First-principles data

crystal; system; theory; remark; result
pristine cobalt (0001) substrate; "surface Co atom (bonded to H and 9 Co, and to Si of the adsorbate; 0.1 Å above the adsorbate-free surface's top heavy atom; one of 4 alike) beside reacted Si2H6 (split into H4Si2 (on Co) and 2 × H (on Co)), adsorbed at an areal density of 1.19/nm²"; RPBE ΔSCF on r2SCAN+rVV10 geometries; "its lab check passed, but had no case like this; other products may be lower; about the mean of a spin-split line"; Co 2p3/2 binding energy shift relative to the substrate peak -0.03 eV
adsorbate-free (111) surface of CoSi₂ with Si/Co/Si as its top three atomic layers; "surface Co atom (bonded to 5 Si, and to O of the adsorbate; 0.5 Å below the adsorbate-free surface's top heavy atom) beside reacted O3 (split into 2 × O (on Si) and O (on Co and Si)), adsorbed at an areal density of 0.91/nm²"; r2SCAN ΔSCF on r2SCAN+rVV10 geometries; "its lab check passed, but had no case like this; other products may be lower"; "Co 2p3/2 binding energy shift relative to the substrate peak -0.44 eV; initial-state part of BE(Co 2p3/2) − BE(substrate Co 2p3/2) -0.23 eV; core-hole screening contribution to the Co 2p3/2 BE shift relative to the substrate signal -0.21 eV"